Calculated properties

hcp lead (#194), relaxed using the r2SCAN functional | r²SCAN + Boltzmann transport with a constant mean free path (remark: not checked against measurements) | three-axis average of the transverse orbital MR at a field-mean free path product of 100 T nm 1.5 % | three-axis average of the transverse orbital MR at a field-mean free path product of 1000 T nm 28 % | longitudinal orbital MR ratio [ρ(B) − ρ(0)]/ρ(0) at Bℓ = 100 T nm, three-axis mean 0.81 % | longitudinal orbital MR ratio [ρ(B) − ρ(0)]/ρ(0) at Bℓ = 1000 T nm, three-axis mean 13 %
Ni3Sn-type MoRh3 | HSE06 hybrid DFT (remark: not checked against measurements; this method has a lower state, which isn't used) | ballistic conductance per unit area across the (0001) plane 0.843 ×10¹⁵ S/m² | ballistic conductance per unit area across the (10-10) plane 0.696 ×10¹⁵ S/m² | ballistic conductance per unit area across the (11-20) plane 0.702 ×10¹⁵ S/m² | ballistic conductance per unit area across the (10-11) plane 0.849 ×10¹⁵ S/m² | ballistic conductance per area, mean over all planes 0.793 ×10¹⁵ S/m²
elementary step *CN → *C + *N on Ru(0001) in the presence of 3.9 preadsorbed CN per nm², surface cell area 1.02 nm² | harmonic transition-state theory on rev-vdW-DF2 (remark: this method missed its lab check on clean surfaces' barriers) | log10 of the forward rate coefficient in s⁻¹ at 200 °C -3.0 | log10 of the forward rate coefficient in s⁻¹ at 300 °C -0.3 | log10 of the forward rate coefficient in s⁻¹ at 400 °C 1.6 | log10 of the reverse rate constant in s⁻¹ at 300 °C, per site at unit coverages -4.0
(10-14) MgCl2, reaction Mg(PMe3)2* + 2 Cl* → Mg vacancy + MgCl2(PMe3)2(g) at a top Mg atom (originally bonded to 5 Cl), 1.56 nm² surface cell | rev-vdW-DF2//r²SCAN+rVV10 (remark: not checked against measurements; a state may be metastable) | energy to desorb the etch product 2.35 eV